Computed values

HfZrO4 (P-1, No. 2), substitutional Pt impurity at the Zr site (Pt_Zr), an ordered alloy | DFT-HSE06 | shortest Pt–O bond length, q = -2 1.96 Å | Pt off-site displacement, q = -2 0.85 Å | shortest Pt–O bond length, q = -4 1.92 Å | Pt off-site displacement, q = -4 1.40 Å